At the optB88-vdW on rev-vdW-DF2 geometries level, an ordered monolayer of the carboxylic acid C7H6O2 (R-COOH → RCOO* + H*, R = phenyl, H* on a surface anion) on pristine (101) face of TiO$_{2}$ in the anatase structure (2.58 molecules/nm², 1 per cell) (remark: this kind of calculation missed its lab check; such changes were mostly too negative) shows a coating-induced work function change Δφ from the vacuum level shift under flat-band conditions of -1.48 eV.
At the BEEF-vdW on rev-vdW-DF2 geometries level, an ordered monolayer of the phosphonic acid C12H27O3P (R-PO(OH)2 → RPO3* + H2, R = dodecyl) on Cu(111) (clean surface) (5.21 molecules/nm², 2 per cell) (remark: this kind of calculation missed its lab check; such changes were mostly too negative; includes a rearrangement of the surface; without spin, though the layer may be magnetic) shows a work-function modification Δϕ due to the coating of -0.38 eV.
According to rev-vdW-DF2, an ordered monolayer of the thiol C10H5F17S (R-SH → RS* + H*, R = 1H,1H,2H,2H-perfluorodecyl, H* on a surface anion) on bare Cu2O(111) (1.61 molecules per nm², 1 per cell) (remark: this kind of calculation missed its lab check; such changes were mostly too negative; a non-stoichiometric surface may be more stable; includes a rearrangement of the surface) has a coating-induced work function change Δφ from the vacuum level shift under flat-band conditions of -0.46 eV.
At the rev-vdW-DF2 level, an ordered monolayer of the sulfonic acid C18H38O3S (R-SO3H → RSO3* + ½ H2, R = octadecyl) on Mo(110) (clean surface) (4.77 molecules/nm², 1 per cell) (remark: this kind of calculation missed its lab check; such changes were mostly too negative) shows a work-function modification Δϕ due to the coating of -3.07 eV.
According to BEEF-vdW on rev-vdW-DF2 geometries, an ordered monolayer of the phosphonic acid C4H11O3P (R-PO(OH)2 → RPO3H* + H*, R = butyl, H* on a surface anion) on bare monoclinic HfO2(-111) (4.58 molecules per nm², 2 per cell) (remark: this kind of calculation missed its lab check; such changes were mostly too negative; a proton has passed between the heads, so the equation gives their average form) has a coating-induced work function change Δφ from the vacuum level shift under flat-band conditions of -1.32 eV.
According to BEEF-vdW on rev-vdW-DF2 geometries, an ordered monolayer of the aminosilane C16H37NSi (O-H* + R-SiMe2(NMe2) → O-SiMe2R* + HNMe2, R = dodecyl) on α-quartz SiO$_{2}$(0001) with a surface concentration of geminal silanols of 9.7 × 10¹⁴ cm⁻² (1.95 molecules/nm², 2 per cell) (remark: this kind of calculation missed its lab check; such changes were mostly too negative) has a coating-induced work function change Δφ from the vacuum level shift under flat-band conditions of -0.88 eV.
At the r2SCAN+rVV10 on rev-vdW-DF2 geometries level, an ordered monolayer of the phosphonic acid C18H39O3P (R-PO(OH)2 → RPO3* + H2, R = octadecyl) on W(110) (clean surface) (4.72 molecules/nm², 1 per cell) (remark: this kind of calculation missed its lab check; such changes were mostly too negative) shows a work-function modification Δϕ due to the coating of -1.75 eV.
At the BEEF-vdW on rev-vdW-DF2 geometries level, an ordered monolayer of the silanetriol C10H7F17O3Si (O-H* + R-Si(OH)3 → O-Si(OH)2R* + H2O, R = 1H,1H,2H,2H-perfluorodecyl) on OH/NH-terminated β-Si$_{3}$N$_{4}$(0001) (6.0 and 6.0 nm⁻², respectively) (2 molecules/nm², 1 per cell) (remark: this kind of calculation missed its lab check; such changes were mostly too negative; the silanes aren't cross-linked) shows a coating-induced work function change Δφ from the vacuum level shift under flat-band conditions of -1.08 eV.
According to optB88-vdW on rev-vdW-DF2 geometries, an ordered monolayer of the phosphonic acid C18H39O3P (R-PO(OH)2 → RPO3H* + H*, R = octadecyl, H* on a surface anion) on clean α-Al$_{2}$O$_{3}$(0001) surface (2.56 molecules/nm², 1 per cell) (remark: this kind of calculation missed its lab check; such changes were mostly too negative; protons moved, so the layer isn't quite the equation's product; includes a rearrangement of the surface) has a coating-induced work function change Δφ from the vacuum level shift under flat-band conditions of -0.32 eV.
According to BEEF-vdW on rev-vdW-DF2 geometries, an ordered monolayer of the carboxylic acid C3H6O2 (R-COOH → RCOO* + ½ H2, R = ethyl) on unfunctionalized TiN(100) (3.74 molecules/nm², 1 per cell) (remark: this kind of calculation missed its lab check; such changes were mostly too negative) has a work-function modification Δϕ due to the coating of 0.22 eV.
According to rev-vdW-DF2, an ordered monolayer of the phosphonic acid C12H27O3P (R-PO(OH)2 → RPO3* + H2, R = dodecyl) on bare Au(111) (4.58 molecules per nm², 1 per cell) (remark: this kind of calculation missed its lab check; such changes were mostly too negative; without the herringbone reconstruction) has a work-function modification Δϕ due to the coating of -0.06 eV.
According to optB88-vdW on rev-vdW-DF2 geometries, an ordered monolayer of the phosphonic acid C10H6F17O3P (R-PO(OH)2 → RPO3H* + ½ H2, R = 1H,1H,2H,2H-perfluorodecyl) on Ag(111) (clean surface) (2.32 molecules/nm², 1 per cell) (remark: this kind of calculation missed its lab check; such changes were mostly too negative; noisy by about 0.05 eV) has a work-function modification Δϕ due to the coating of 0.81 eV.
According to BEEF-vdW on rev-vdW-DF2 geometries, an ordered monolayer of the alkene C14H25F3 (Si-H* + R-CH=CH2 → Si-CH2CH2R*, R = 12,12,12-trifluorododecyl) on H/Si(100)-(2×1) (1 H on each dimer atom) (3.38 molecules/nm², 2 per cell) (remark: this kind of calculation missed its lab check; such changes were mostly too negative) has a coating-induced work function change Δφ from the vacuum level shift under flat-band conditions of 0.51 eV.
At the BEEF-vdW on rev-vdW-DF2 geometries level, an ordered monolayer of the thiol C12H23F3S (R-SH → RS* + H*, R = 12,12,12-trifluorododecyl, H* on a surface anion) on (001) face of bare monoclinic WO$_{3}$ (3.69 molecules/nm², 2 per cell) (remark: this kind of calculation missed its lab check; such changes were mostly too negative; protons moved, so the layer isn't quite the equation's product) shows a coating-induced work function change Δφ from the vacuum level shift under flat-band conditions of 0.17 eV.
According to BEEF-vdW on rev-vdW-DF2 geometries, an ordered monolayer of the carboxylic acid C5H10O2 (R-COOH → RCOO* + ½ H2, R = butyl) on bare Ru(0001) (4.54 molecules per nm², 2 per cell) (remark: this kind of calculation missed its lab check; such changes were mostly too negative) has a work-function modification Δϕ due to the coating of -1.41 eV.
At the r2SCAN+rVV10 on rev-vdW-DF2 geometries level, an ordered monolayer of the phosphonic acid C18H39O3P (R-PO(OH)2 → RPO3H* + H*, R = octadecyl, H* on a surface anion) on bare rutile SnO2(110) (3.11 molecules/nm², 2 per cell) (remark: this kind of calculation missed its lab check; sensitive to the slab's thickness; such changes were mostly too negative; a proton has passed between the heads, so the equation gives their average form) shows a coating-induced work function change Δφ from the vacuum level shift under flat-band conditions of -1.54 eV.
At the BEEF-vdW on rev-vdW-DF2 geometries level, an ordered monolayer of the phosphonic acid C2H7O3P (R-PO(OH)2 → RPO3H* + ½ H2, R = ethyl) on bare Co(0001) (3.81 molecules per nm², 1 per cell) (remark: this kind of calculation missed its lab check; such changes were mostly too negative) shows a work-function modification Δϕ due to the coating of -1.41 eV.